DFT results

We ran r2SCAN meta-GGA on SrMg9Ga3(021) surface (C2/m) (outermost layer SrMg4, subsurface Mg) and found that its work function is 3.61 eV.